compound, space group, method, result
Na2GeTeS4, "I-4, no. 82", r2SCAN with spin–orbit coupling, valence-band spin splitting Δ_v 15 meV; valence-band spin-splitting coefficient α 0.11 eV Å; conduction-band spin splitting 180 meV
AlPO4-11, "Ima2, no. 46", r2SCAN with spin–orbit coupling, valence-band spin splitting Δ_v 0.00 meV; conduction-band spin splitting 0.00 meV
Ga3Sc2Y3O12 garnet, -, r2SCAN with spin–orbit coupling, valence-band spin splitting Δ_v 0.00 meV; valence-band spin-splitting coefficient α 0.00 eV Å; conduction-band spin splitting 0.00 meV; conduction band spin splitting parameter α_c 0.00 eV Å
Na2BaSr2Sn2, R-3m, r2SCAN with spin–orbit coupling, valence-band spin splitting Δ_v 0.00 meV; valence-band spin-splitting coefficient α 0.00 eV Å; conduction-band spin splitting 0.00 meV; conduction band spin splitting parameter α_c 0.00 eV Å